{"formula": "Gd2GeWO8", "sg": "I-4, no. 82", "case": "155Gd Mössbauer effect", "xc": "r2SCAN", "average isomer shift relative to the SmPd3 source [mm/s]": 0.56}
{"formula": "Gd2CoSi2", "sg": "C2/m", "case": "155Gd Mössbauer spectrum", "xc": "r2SCAN", "average isomer shift relative to the SmPd3 source [mm/s]": 0.39}
{"formula": "Gd4OsCl4", "sg": "C2/c, no. 15", "case": "155Gd Mössbauer effect", "xc": "r2SCAN+rVV10", "average isomer shift relative to the SmPd3 source [mm/s]": 0.28}
{"formula": "Ba3Gd(BO3)3", "sg": "R-3, no. 148", "case": "155Gd Mössbauer effect", "xc": "r2SCAN", "average isomer shift relative to the SmPd3 source [mm/s]": 0.49}
{"formula": "Gd3WB7", "sg": "Cmcm", "case": "155Gd Mössbauer spectrum", "xc": "r2SCAN", "average isomer shift relative to the SmPd3 source [mm/s]": 0.40}
{"formula": "Gd3InO6", "sg": "Cmc21, no. 36", "case": "155Gd Mössbauer effect", "xc": "r2SCAN", "average isomer shift relative to the SmPd3 source [mm/s]": 0.52}
{"formula": "Gd5C6Cl3", "sg": "C2/m, no. 12", "case": "155Gd Mössbauer effect", "xc": "r2SCAN", "average isomer shift relative to the SmPd3 source [mm/s]": 0.60}
{"formula": "Gd4B3C4", "sg": "P2/m", "case": "155Gd Mössbauer spectrum", "xc": "r2SCAN", "average isomer shift relative to the SmPd3 source [mm/s]": 0.45}
{"formula": "Gd8CrTe13Cl", "sg": "Cmc21, no. 36", "case": "155Gd Mössbauer effect", "xc": "r2SCAN+rVV10", "average isomer shift relative to the SmPd3 source [mm/s]": 0.62}
{"formula": "Cs2Gd6N2Te7", "sg": "C2/m", "case": "155Gd Mössbauer spectrum", "xc": "r2SCAN+rVV10", "average isomer shift relative to the SmPd3 source [mm/s]": 0.49}
{"formula": "Gd6RuSi2S14", "sg": "P3, no. 143", "case": "155Gd Mössbauer effect", "xc": "r2SCAN", "average isomer shift relative to the SmPd3 source [mm/s]": 0.61}
{"formula": "Gd6Co2Ga", "sg": "Immm, no. 71", "case": "155Gd Mössbauer effect", "xc": "r2SCAN", "average isomer shift relative to the SmPd3 source [mm/s]": 0.12}
{"formula": "Gd3MnI3", "sg": "P21/m, no. 11", "case": "155Gd Mössbauer effect", "xc": "r2SCAN+rVV10", "average isomer shift relative to the SmPd3 source [mm/s]": 0.36}
{"formula": "BaGd2S4", "sg": "Pnma, no. 62", "case": "155Gd Mössbauer effect", "xc": "r2SCAN+rVV10", "average isomer shift relative to the SmPd3 source [mm/s]": 0.50}
{"formula": "GdTa3O9", "sg": "P-1, no. 2", "case": "155Gd Mössbauer effect", "xc": "r2SCAN", "average isomer shift relative to the SmPd3 source [mm/s]": 0.62}
{"formula": "Gd2Ni12As7", "sg": "P-6, no. 174", "case": "155Gd Mössbauer effect", "xc": "r2SCAN", "average isomer shift relative to the SmPd3 source [mm/s]": 0.61}